Crystal & Case & Functional & Remark & ⁶⁷Zn quadrupole coupling C_Q (eQV_zz/h) [MHz] \\
\hline
reduced-density amorphous InGaZnO4 (ρ = 5.24 g cm⁻³) & Zn atom (bonded to 3 O; 3.10 Å from the defect) at interstitial H (charge -1; as a hydroxyl; nearest metals Ga at 2.5 Å, In at 2.8 Å, Zn at 3.1 Å, Ga at 3.2 Å and Zn at 5.4 Å) & HSE06 on r2SCAN geometries & such values missed their lab check; a learned potential made the glass; it may ionize in a larger cell; metals trap two of the electrons, and in HSE06 such forms are almost never as stable as charge +1; includes a lasting rearrangement of the glass & 58.8 \\